## O_i at the asymmetric 104° (2 -3 5)/(-1 0 -1) GB in NiSi (MnP type), site no. 49 of 156 in order of increasing energy from a machine-learning potential, 0.79 solutes per nm²
r²SCAN results
remark: not checked against measurements; may depend on the cell's size
energy of segregation from the most favourable site in bulk NiSi (negative if exothermic): -0.79 eV